DFT results

K2PoI6 (I4/m, tetragonal) / r²SCAN / formation energy: -1.07 eV/atom
FeCo4Pd (P2/m, monoclinic) / DFT-LDA (remark: doubtful: it includes the strain energy of another functional's geometry) / formation energy: 0.12 eV/atom
Ta2Nb2Ru (I4/mmm, tetragonal) / MACE-MPA-0 (machine-learned potential) / formation energy: -0.24 eV/atom
PbHg3Te4 (P-43m, cubic) / r²SCAN / formation energy: -0.18 eV/atom
Cu3In3SiSe8 (P-4, tetragonal) / WC (remark: doubtful: it includes the strain energy of another functional's geometry) / formation energy: -0.40 eV/atom
AuGaSSe (I2_12_12_1, orthorhombic) / r²SCAN / formation energy: -0.42 eV/atom
CuGaSeTe (I2_12_12_1, orthorhombic) / HSE / formation energy: -0.51 eV/atom
MgNb2Rh3 (P4/mmm, tetragonal) / r²SCAN / formation energy: -0.48 eV/atom
BaCaCdAg (Amm2, orthorhombic) / WC (remark: doubtful: it includes the strain energy of another functional's geometry) / formation energy: -0.25 eV/atom
ScMoN3 (Ama2) / r²SCAN / formation energy: -0.99 eV/atom
Ge3O4 (P2_1/c, monoclinic) / MACE-MPA-0 (machine-learned potential) (remark: doubtful: it includes the strain energy of another functional's geometry) / formation energy: -1.53 eV/atom
Sr2ZnAl6 (C2/m, monoclinic) / HSE / formation energy: -0.17 eV/atom
Ti2MoNi (P4/mmm, tetragonal) / r²SCAN / formation energy: -0.27 eV/atom
MgNi3B (Pm-3m, cubic) / HSE (remark: doubtful: it includes the strain energy of another functional's geometry) / formation energy: -0.25 eV/atom
GaP (gallium phosphide) (P-6m2, hexagonal) / GGA-PBEsol / formation energy: 0.08 eV/atom [observed: GaP (F-43m): formation enthalpy -101 kJ/mol, or -0.523 eV/atom]
HfNbW2C4 (Pmm2, orthorhombic) / HSE / formation energy: -0.32 eV/atom
NaCd2GaSe2S2 (Fmm2, orthorhombic) / rev-vdW-DF2 / formation energy: -0.79 eV/atom
Ta5Nb3Pt2 (Amm2, orthorhombic) / rev-vdW-DF2 (remark: doubtful: it includes the strain energy of another functional's geometry) / formation energy: -0.23 eV/atom
TiPt2SSe5 (P3m1, trigonal) / r2SCAN+D3(BJ) / formation energy: -0.73 eV/atom
SrCa2In2As4 (C2/m, monoclinic) / r2SCAN+D3(BJ) / formation energy: -0.99 eV/atom
Pb4CdS5 (R-3m, rhombohedral) / PET-OMAD-S (machine-learned potential) / formation energy: -0.54 eV/atom
Ti3HfIn2 (P4/mmm, tetragonal) / GGA-PBEsol / formation energy: -0.14 eV/atom
Ti2GeN (P6_3/mmc, hexagonal) / HSE / formation energy: -1.26 eV/atom
Be2Zn3S2Se3 (R3m, rhombohedral) / HSE / formation energy: -0.90 eV/atom
InGa4P2As3 (R3m, rhombohedral) / PBEsol+D3(BJ) (remark: doubtful: it includes the strain energy of another functional's geometry) / formation energy: -0.25 eV/atom
ZrNi5As (P4/mmm, tetragonal) / r²SCAN / formation energy: -0.32 eV/atom
Cd3Pd3Zn2 (Immm) / PET-MAD-S 1.6 (machine-learned potential) / formation energy: -0.38 eV/atom
SrLaPt2Zn2 (P-3m1, trigonal) / PET-OMat-S (machine-learned potential) / formation energy: -0.81 eV/atom
CdZnSeTe (P3m1, trigonal) / BLYP / formation energy: -0.58 eV/atom
YAgNiGe2 (I-4m2, tetragonal) / DFT-LDA (remark: doubtful: it includes the strain energy of another functional's geometry) / formation energy: -0.52 eV/atom
HgCP2 (P2_1/c, monoclinic) / rVV10 / formation energy: 0.56 eV/atom
Ga7As6P (I-4m2) / r²SCAN / formation energy: -0.46 eV/atom